Within PBE, HfTiN$_{2}$ (#187) is found to have a density of states within about 0.2 eV of the Fermi level of 0.265 states/eV per atom and a mean Fermi velocity of 5.050 10⁵ m/s.
Mo (Im-3m) was studied in vdW-DF-C09, where its density of states within about 0.2 eV of the Fermi level equals 0.627 states/eV per atom and its mean Fermi velocity equals 7.969 10⁵ m/s.
Within revPBE, NbPt (#194) (keeping the NbCu lattice) is found to have a density of states within about 0.2 eV of the Fermi level of 0.961 states/eV per atom and a mean Fermi velocity of 3.655 10⁵ m/s.
Within PBEsol, rock-salt zirconium carbide (+1.5% uniaxial strain parallel to [110]) is found to have a density of states within about 0.2 eV of the Fermi level of 0.154 states/eV per atom, a mean Fermi velocity of 5.429 10⁵ m/s, a Drude plasma energy (mean over directions) of 3.180 eV, a resistivity times mean free path, ρλ (mean over directions) of 31.24 10⁻¹⁶ Ω m², an energy relative to the unstrained cell of 3.533 meV/atom and a uniaxial stress, positive in tension of 5.852 GPa.
RuMo$_{3}$N$_{4}$ (#187) was studied in RPBE, where its density of states within about 0.2 eV of the Fermi level equals 0.530 states/eV per atom.
B2 RuGa (Pm-3m) (on the lattice of RuAl) was studied in r²SCAN, where its density of states within about 0.2 eV of the Fermi level equals 0.829 states/eV per atom and its mean Fermi velocity equals 5.093 10⁵ m/s.
B2 PdIn was studied in PBEsol, where its density of states within about 0.2 eV of the Fermi level equals 0.344 states/eV per atom, its mean Fermi velocity equals 10.61 10⁵ m/s, its shear modulus (Hill average) equals 33.44 GPa, its Young's modulus (Hill average) equals 92.72 GPa, its elastic constant C11 equals 156.1 GPa and its elastic constant C12 equals 125.7 GPa.
rock-salt niobium carbide was studied in PBE, where its density of states within about 0.2 eV of the Fermi level equals 0.359 states/eV per atom, its mean Fermi velocity equals 8.228 10⁵ m/s, its Drude plasma energy (mean over directions) equals 7.580 eV and its resistivity times mean free path, ρλ (mean over directions) equals 7.064 10⁻¹⁶ Ω m².